Relaxed structures from a DFT study of the reaction O-BMe2* + O3 → O-BMe(OOOMe)* (oxidant's insertion; following O-H* + BMe3 → O-BMe2* + CH4; the grafted B is bonded to one O of the surface) on α-cristobalite SiO2(101) with 4.9 single silanols per nm²

They can include metastable forms and reference structures, such as a clean host or a free molecule. Learned potentials proposed many of the starting structures, and made any amorphous part.

A slab (BC2H21O67Si32), relaxed in r2SCAN+rVV10 with the first 40 atoms held:
123
Lattice="12.8567 0 0 -2.0524 12.6918 0 0 0 25" pbc="T T F"
H 7.08 2.814 6
H 3.353 5.987 6
H -0.375 9.16 6
H 8.755 12.333 6
H 1.73 0.184 6.474
H 10.859 3.357 6.474
H 7.132 6.53 6.474
H 3.405 9.703 6.474
O 5.86 1.102 7.332
O 2.133 4.275 7.332
O 11.262 7.448 7.332
O 7.535 10.621 7.332
Si 6.589 2.542 7.355
Si 2.862 5.715 7.355
Si -0.866 8.888 7.355
Si 8.264 12.061 7.355
Si 2.254 0.294 7.843
O 9.266 0.518 7.774
Si 11.383 3.467 7.843
O 5.539 3.691 7.774
Si 7.656 6.64 7.843
O 1.812 6.864 7.774
Si 3.929 9.813 7.843
O 10.942 10.037 7.774
O 0 2.816 7.898
O 9.129 5.989 7.898
O 5.402 9.162 7.898
O 1.675 12.335 7.898
Si 5.232 0.017 8.345
O 2.383 1.84 8.29
Si 1.505 3.19 8.345
O 11.512 5.013 8.29
Si 10.634 6.363 8.345
O 7.785 8.186 8.29
Si 6.907 9.536 8.345
O 4.058 11.358 8.29
O 7.806 2.577 8.414
O 4.078 5.75 8.414
O 0.351 8.923 8.414
O 9.48 12.096 8.414
Si 9.107 1.719 8.853
O 10.408 2.676 8.863
Si 5.378 4.893 8.854
O 6.68 5.848 8.863
Si 1.65 8.065 8.853
O 2.952 9.02 8.864
Si 10.776 11.238 8.85
O -0.774 12.189 8.866
O 5.249 0.637 9.837
O 1.526 3.831 9.824
O 10.661 7.01 9.82
O 6.928 10.179 9.823
O 1.458 7.485 10.349
O 10.542 10.665 10.342
O 8.931 1.148 10.353
O 5.194 4.331 10.359
O 0.095 2.15 11.245
O 9.199 5.341 11.22
O 5.456 8.524 11.231
Si 4.598 0.408 11.296
Si 0.861 3.577 11.266
Si 9.985 6.756 11.256
Si 6.251 9.937 11.262
O 1.731 11.699 11.279
O 3.6 1.635 11.629
O -0.167 4.777 11.603
O 8.963 7.96 11.591
O 5.244 11.148 11.603
Si 9.403 1.365 11.889
Si 5.67 4.548 11.893
Si 1.924 7.695 11.886
Si 11.047 10.852 11.868
O -0.344 10.206 12.036
O 10.875 0.756 12.146
O 7.14 3.938 12.145
O 3.399 7.094 12.138
O 9.52 2.933 12.259
O 5.784 6.115 12.271
O 2.035 9.261 12.264
O -1.67 12.41 12.264
O 5.758 0.413 12.423
Si 12.427 1.11 12.383
O 2.024 3.614 12.389
Si 8.69 4.31 12.372
O 11.141 6.768 12.386
Si 4.941 7.487 12.372
O 7.411 9.939 12.39
Si 1.179 10.625 12.359
Si -0.396 5.905 12.745
Si 8.73 9.076 12.741
O 8.344 0.594 12.83
Si 3.352 2.768 12.76
O 4.618 3.77 12.844
O 0.875 6.902 12.831
O 10.002 10.074 12.835
Si 5.043 12.258 12.773
O -0.187 1.787 13.846
O 8.924 5.011 13.826
O 5.15 8.192 13.832
O 1.341 11.328 13.809
H 0.722 1.749 14.175
O 2.985 2.09 14.192
H 9.829 4.967 14.167
O -0.748 5.193 14.167
H 6.049 8.157 14.185
O 8.399 8.355 14.164
H 4.952 10.579 14.242
O 4.844 11.536 14.209
H -0.352 4.334 14.346
H 8.764 7.474 14.308
H 3.505 1.339 14.497
O 11.466 8.484 14.867
H 1.138 8.744 14.897
H 2.824 9.11 15.133
B 1.602 10.925 15.103
C 1.814 9.409 15.443
O -1.24 10.581 15.36
O 11.125 9.443 15.616
H 4.645 0.011 15.898
H 2.895 0.043 16.132
C 1.723 12.084 16.155
H 1.735 9.194 16.509
H 1.862 11.75 17.182

A slab (BC2H21O64Si32), relaxed in r2SCAN+rVV10 with the first 40 atoms held:
120
Lattice="12.8567 0 0 -2.0524 12.6918 0 0 0 25" pbc="T T F"
H 7.08 2.814 6
H 3.353 5.987 6
H -0.375 9.16 6
H 8.755 12.333 6
H 1.73 0.184 6.474
H 10.859 3.357 6.474
H 7.132 6.53 6.474
H 3.405 9.703 6.474
O 5.86 1.102 7.332
O 2.133 4.275 7.332
O 11.262 7.448 7.332
O 7.535 10.621 7.332
Si 6.589 2.542 7.355
Si 2.862 5.715 7.355
Si -0.866 8.888 7.355
Si 8.264 12.061 7.355
Si 2.254 0.294 7.843
O 9.266 0.518 7.774
Si 11.383 3.467 7.843
O 5.539 3.691 7.774
Si 7.656 6.64 7.843
O 1.812 6.864 7.774
Si 3.929 9.813 7.843
O 10.942 10.037 7.774
O 0 2.816 7.898
O 9.129 5.989 7.898
O 5.402 9.162 7.898
O 1.675 12.335 7.898
Si 5.232 0.017 8.345
O 2.383 1.84 8.29
Si 1.505 3.19 8.345
O 11.512 5.013 8.29
Si 10.634 6.363 8.345
O 7.785 8.186 8.29
Si 6.907 9.536 8.345
O 4.058 11.358 8.29
O 7.806 2.577 8.414
O 4.078 5.75 8.414
O 0.351 8.923 8.414
O 9.48 12.096 8.414
Si 9.107 1.719 8.853
O 10.408 2.677 8.863
Si 5.378 4.893 8.854
O 6.68 5.848 8.863
Si 1.651 8.065 8.853
O 2.952 9.021 8.864
Si 10.776 11.238 8.851
O -0.775 12.189 8.865
O 5.245 0.638 9.837
O 1.523 3.833 9.822
O 10.66 7.011 9.82
O 6.93 10.18 9.822
O 10.545 10.662 10.341
O 8.932 1.148 10.353
O 5.193 4.326 10.356
O 1.467 7.487 10.352
O 0.083 2.162 11.246
O 9.188 5.354 11.224
O 5.446 8.539 11.235
Si 4.588 0.417 11.294
Si 0.853 3.587 11.264
Si 9.978 6.768 11.255
Si 6.248 9.948 11.26
O 1.712 11.712 11.279
O 3.594 1.648 11.625
O -0.171 4.792 11.596
O 8.96 7.976 11.583
O 5.246 11.167 11.589
Si 9.397 1.373 11.889
Si 5.665 4.552 11.891
Si 1.923 7.707 11.891
Si 11.035 10.857 11.871
O -0.356 10.214 12.06
O 10.867 0.765 12.157
O 7.134 3.943 12.15
O 3.396 7.111 12.163
O 9.515 2.943 12.251
O 5.779 6.122 12.254
O 2.027 9.275 12.261
O -1.68 12.419 12.256
O 5.746 0.419 12.423
Si 12.421 1.119 12.384
O 2.015 3.625 12.387
Si 8.683 4.318 12.371
O 11.133 6.781 12.388
Si 4.945 7.497 12.378
O 7.405 9.951 12.391
Si 1.17 10.637 12.363
Si -0.402 5.917 12.74
Si 8.722 9.084 12.743
O 8.332 0.607 12.829
Si 3.343 2.779 12.758
O 4.611 3.78 12.844
O 0.867 6.916 12.831
O 9.994 10.08 12.838
Si 5.035 12.267 12.766
O -0.183 1.792 13.847
O 8.923 5.013 13.828
O 5.181 8.185 13.838
O 1.335 11.339 13.814
O 8.371 8.343 14.15
H 0.733 1.772 14.16
O 2.969 2.102 14.189
H 9.829 4.965 14.164
O -0.756 5.201 14.16
H 6.09 8.149 14.171
O 4.814 11.534 14.193
H -0.352 4.346 14.344
H 8.728 7.459 14.29
H 5.039 10.599 14.253
H 3.495 1.363 14.513
H 1.213 8.811 14.979
H 2.926 9.139 15.073
B 1.75 10.978 15.081
C 1.949 9.469 15.449
H 4.774 0.172 15.651
C 1.982 12.173 16.072
H 3.103 0.042 16.216
H 1.949 9.287 16.524
H 2.342 11.881 17.058

A slab (BC2H21O67Si32), relaxed in r2SCAN+rVV10 with the first 40 atoms held:
123
Lattice="12.8567 0 0 -2.0524 12.6918 0 0 0 25" pbc="T T F"
H 7.08 2.814 6
H 3.353 5.987 6
H -0.375 9.16 6
H 8.755 12.333 6
H 1.73 0.184 6.474
H 10.859 3.357 6.474
H 7.132 6.53 6.474
H 3.405 9.703 6.474
O 5.86 1.102 7.332
O 2.133 4.275 7.332
O 11.262 7.448 7.332
O 7.535 10.621 7.332
Si 6.589 2.542 7.355
Si 2.862 5.715 7.355
Si -0.866 8.888 7.355
Si 8.264 12.061 7.355
Si 2.254 0.294 7.843
O 9.266 0.518 7.774
Si 11.383 3.467 7.843
O 5.539 3.691 7.774
Si 7.656 6.64 7.843
O 1.812 6.864 7.774
Si 3.929 9.813 7.843
O 10.942 10.037 7.774
O 0 2.816 7.898
O 9.129 5.989 7.898
O 5.402 9.162 7.898
O 1.675 12.335 7.898
Si 5.232 0.017 8.345
O 2.383 1.84 8.29
Si 1.505 3.19 8.345
O 11.512 5.013 8.29
Si 10.634 6.363 8.345
O 7.785 8.186 8.29
Si 6.907 9.536 8.345
O 4.058 11.358 8.29
O 7.806 2.577 8.414
O 4.078 5.75 8.414
O 0.351 8.923 8.414
O 9.48 12.096 8.414
Si 9.108 1.72 8.852
O 10.407 2.678 8.864
Si 5.378 4.892 8.856
O 6.68 5.848 8.864
Si 1.65 8.065 8.854
O 2.953 9.02 8.864
Si 10.776 11.238 8.85
O -0.774 12.189 8.866
O 5.226 0.638 9.84
O 1.523 3.848 9.812
O 10.66 7.006 9.823
O 6.945 10.175 9.822
O 10.545 10.664 10.342
O 8.937 1.147 10.353
O 5.196 4.328 10.361
O 1.458 7.499 10.356
O 0.118 2.15 11.236
O 9.198 5.347 11.236
O 5.47 8.516 11.226
Si 4.594 0.408 11.308
Si 0.865 3.588 11.256
Si 9.987 6.761 11.261
Si 6.265 9.929 11.256
O 1.747 11.686 11.308
O -0.18 4.773 11.594
O 8.968 7.966 11.596
O 5.256 11.145 11.574
O 3.594 1.621 11.679
Si 9.419 1.365 11.885
Si 5.669 4.54 11.898
Si 1.927 7.689 11.895
Si 11.045 10.853 11.869
O -0.346 10.203 12.043
O 10.893 0.767 12.144
O 3.406 7.096 12.133
O 7.141 3.93 12.153
O 9.523 2.933 12.259
O 5.786 6.108 12.274
O 2.03 9.249 12.307
O -1.661 12.412 12.259
O 5.78 0.409 12.41
Si 12.448 1.118 12.38
O 2.04 3.65 12.358
Si 8.69 4.307 12.377
O 11.145 6.774 12.392
Si 4.95 7.484 12.369
O 7.415 9.943 12.393
Si 1.174 10.615 12.38
Si -0.398 5.897 12.742
Si 8.735 9.081 12.75
Si 5.064 12.249 12.746
O 8.363 0.586 12.828
Si 3.336 2.781 12.789
O 0.882 6.882 12.832
O 10.005 10.078 12.838
O 4.628 3.758 12.857
O -0.161 1.802 13.836
O 8.923 4.987 13.843
O 5.16 8.196 13.824
O 1.279 11.279 13.844
H 0.757 1.799 14.153
O 2.906 2.173 14.221
H 9.834 4.955 14.169
O -0.758 5.178 14.159
H 6.059 8.159 14.179
O 8.386 8.351 14.163
H 4.975 10.556 14.208
O 4.86 11.512 14.176
H -0.358 4.32 14.339
H 8.752 7.473 14.313
H 3.428 1.48 14.666
H 6.155 1.708 14.668
B 2.034 11.397 14.978
H 2.811 9.349 15.172
O 4.201 0.037 15.338
C 6.467 1.793 15.711
C 2.565 10.199 15.812
H 7.271 1.093 15.935
H 6.768 2.819 15.923
H 3.429 10.454 16.422
H 1.775 9.862 16.492
O 5.024 0.229 16.576
O 5.351 1.568 16.584

A slab (BC2H21O67Si32), relaxed in r2SCAN+rVV10 with the first 40 atoms held:
123
Lattice="12.8567 0 0 -2.0524 12.6918 0 0 0 25" pbc="T T F"
H 7.08 2.814 6
H 3.353 5.987 6
H -0.375 9.16 6
H 8.755 12.333 6
H 1.73 0.184 6.474
H 10.859 3.357 6.474
H 7.132 6.53 6.474
H 3.405 9.703 6.474
O 5.86 1.102 7.332
O 2.133 4.275 7.332
O 11.262 7.448 7.332
O 7.535 10.621 7.332
Si 6.589 2.542 7.355
Si 2.862 5.715 7.355
Si -0.866 8.888 7.355
Si 8.264 12.061 7.355
Si 2.254 0.294 7.843
O 9.266 0.518 7.774
Si 11.383 3.467 7.843
O 5.539 3.691 7.774
Si 7.656 6.64 7.843
O 1.812 6.864 7.774
Si 3.929 9.813 7.843
O 10.942 10.037 7.774
O 0 2.816 7.898
O 9.129 5.989 7.898
O 5.402 9.162 7.898
O 1.675 12.335 7.898
Si 5.232 0.017 8.345
O 2.383 1.84 8.29
Si 1.505 3.19 8.345
O 11.512 5.013 8.29
Si 10.634 6.363 8.345
O 7.785 8.186 8.29
Si 6.907 9.536 8.345
O 4.058 11.358 8.29
O 7.806 2.577 8.414
O 4.078 5.75 8.414
O 0.351 8.923 8.414
O 9.48 12.096 8.414
Si 9.108 1.72 8.853
O 10.408 2.677 8.864
Si 5.378 4.892 8.856
O 6.68 5.847 8.864
Si 1.65 8.065 8.854
O 2.953 9.02 8.864
Si 10.776 11.238 8.85
O -0.773 12.189 8.866
O 5.228 0.638 9.84
O 1.525 3.847 9.812
O 10.662 7.008 9.822
O 6.944 10.174 9.822
O 10.547 10.666 10.343
O 8.936 1.15 10.354
O 5.193 4.328 10.361
O 1.457 7.498 10.356
O 0.124 2.144 11.233
O 9.203 5.341 11.228
O 5.468 8.516 11.228
Si 4.596 0.407 11.308
Si 0.868 3.584 11.255
Si 9.988 6.757 11.259
Si 6.263 9.929 11.257
O 1.754 11.681 11.305
O -0.181 4.766 11.593
O 8.967 7.96 11.594
O 5.255 11.147 11.573
O 3.589 1.614 11.678
Si 9.416 1.365 11.888
Si 5.668 4.538 11.897
Si 1.925 7.683 11.896
Si 11.045 10.851 11.871
O -0.344 10.205 12.045
O 10.892 0.769 12.143
O 7.142 3.931 12.145
O 3.405 7.091 12.131
O 9.521 2.931 12.267
O 5.785 6.106 12.275
O 2.028 9.243 12.311
O -1.664 12.409 12.269
O 5.779 0.416 12.412
Si 12.448 1.118 12.38
O 2.041 3.648 12.359
Si 8.689 4.308 12.374
O 11.146 6.77 12.39
Si 4.948 7.482 12.37
O 7.415 9.941 12.392
Si 1.178 10.61 12.375
Si -0.399 5.89 12.741
Si 8.734 9.075 12.748
Si 5.059 12.249 12.747
O 8.363 0.581 12.829
Si 3.337 2.776 12.788
O 0.882 6.875 12.832
O 10.006 10.071 12.837
O 4.629 3.753 12.855
O -0.163 1.811 13.834
O 8.919 5.001 13.834
O 5.154 8.191 13.827
O 1.29 11.286 13.835
H 0.755 1.813 14.147
O 2.911 2.167 14.221
H 9.828 4.964 14.166
O -0.757 5.168 14.157
H 6.053 8.158 14.182
O 8.387 8.342 14.16
H 4.964 10.559 14.219
O 4.839 11.514 14.172
H -0.379 4.296 14.319
H 8.733 7.453 14.295
H 3.385 1.424 14.643
B 1.934 11.376 15.031
H 6.024 1.564 15.061
H 2.653 9.309 15.252
O 4.02 0.02 15.432
C 2.458 10.185 15.873
C 6.374 1.497 16.094
H 7.462 1.453 16.106
H 3.357 10.444 16.431
H 1.698 9.9 16.608
O 5.968 0.258 16.676
H 6.01 2.338 16.685
O 4.575 0.239 16.779

A slab (BC2H21O67Si32), relaxed in r2SCAN+rVV10 with the first 40 atoms held:
123
Lattice="12.8567 0 0 -2.0524 12.6918 0 0 0 25" pbc="T T F"
H 7.08 2.814 6
H 3.353 5.987 6
H -0.375 9.16 6
H 8.755 12.333 6
H 1.73 0.184 6.474
H 10.859 3.357 6.474
H 7.132 6.53 6.474
H 3.405 9.703 6.474
O 5.86 1.102 7.332
O 2.133 4.275 7.332
O 11.262 7.448 7.332
O 7.535 10.621 7.332
Si 6.589 2.542 7.355
Si 2.862 5.715 7.355
Si -0.866 8.888 7.355
Si 8.264 12.061 7.355
Si 2.254 0.294 7.843
O 9.266 0.518 7.774
Si 11.383 3.467 7.843
O 5.539 3.691 7.774
Si 7.656 6.64 7.843
O 1.812 6.864 7.774
Si 3.929 9.813 7.843
O 10.942 10.037 7.774
O 0 2.816 7.898
O 9.129 5.989 7.898
O 5.402 9.162 7.898
O 1.675 12.335 7.898
Si 5.232 0.017 8.345
O 2.383 1.84 8.29
Si 1.505 3.19 8.345
O 11.512 5.013 8.29
Si 10.634 6.363 8.345
O 7.785 8.186 8.29
Si 6.907 9.536 8.345
O 4.058 11.358 8.29
O 7.806 2.577 8.414
O 4.078 5.75 8.414
O 0.351 8.923 8.414
O 9.48 12.096 8.414
Si 9.108 1.72 8.853
O 10.408 2.677 8.863
Si 5.378 4.892 8.856
O 6.68 5.847 8.863
Si 1.65 8.065 8.854
O 2.953 9.021 8.864
Si 10.776 11.238 8.85
O -0.774 12.189 8.866
O 5.229 0.641 9.838
O 1.523 3.846 9.814
O 10.661 7.007 9.822
O 6.943 10.174 9.822
O 10.547 10.663 10.341
O 8.937 1.148 10.354
O 5.194 4.328 10.36
O 1.458 7.498 10.356
O 0.116 2.149 11.237
O 9.202 5.343 11.231
O 5.468 8.517 11.229
Si 4.594 0.409 11.305
Si 0.866 3.586 11.257
Si 9.987 6.759 11.26
Si 6.262 9.931 11.257
O 1.751 11.683 11.295
O -0.178 4.773 11.595
O 8.966 7.963 11.595
O 5.253 11.148 11.574
O 3.587 1.616 11.674
Si 9.415 1.363 11.888
Si 5.668 4.538 11.897
Si 1.927 7.688 11.895
Si 11.046 10.852 11.869
O -0.344 10.206 12.045
O 10.89 0.766 12.146
O 7.141 3.932 12.146
O 3.405 7.093 12.134
O 9.52 2.93 12.263
O 5.784 6.106 12.274
O 2.031 9.248 12.305
O -1.663 12.411 12.26
O 5.775 0.417 12.411
Si 12.445 1.117 12.381
O 2.039 3.646 12.362
Si 8.689 4.307 12.375
O 11.145 6.774 12.391
Si 4.949 7.483 12.371
O 7.415 9.944 12.392
Si 1.179 10.615 12.369
Si -0.398 5.897 12.742
Si 8.734 9.079 12.748
Si 5.055 12.25 12.748
O 8.36 0.581 12.829
Si 3.337 2.775 12.787
O 0.881 6.884 12.833
O 10.006 10.074 12.836
O 4.627 3.754 12.854
O -0.162 1.802 13.837
O 8.921 4.995 13.837
O 5.157 8.19 13.828
O 1.297 11.299 13.825
H 0.757 1.805 14.148
O 2.913 2.162 14.22
H 9.831 4.962 14.165
O -0.757 5.179 14.16
H 6.057 8.156 14.183
O 8.386 8.348 14.161
H 4.974 10.565 14.227
O 4.829 11.516 14.172
H -0.362 4.318 14.336
H 8.742 7.465 14.305
H 3.395 1.426 14.644
B 1.933 11.369 15.027
H 6.063 1.538 15.133
H 2.726 9.329 15.204
O 4.033 0.009 15.44
C 2.43 10.155 15.854
C 6.414 1.431 16.162
H 7.5 1.353 16.169
H 1.608 9.788 16.478
H 3.254 10.407 16.518
O 5.97 0.191 16.713
O 4.575 0.205 16.797
H 6.078 2.268 16.777
